Crystal & Space group & System & Theory & Shortest sulfur-nitrogen distance [Å] & off-centre distance of sulfur from the closest ideal zirconium site (vacated) [Å] \\
\hline
cubic ZrN & #225 & S bound to the Zr vacancy, S adjacent to 1 N & r2SCAN & 1.69 & 1.00 \\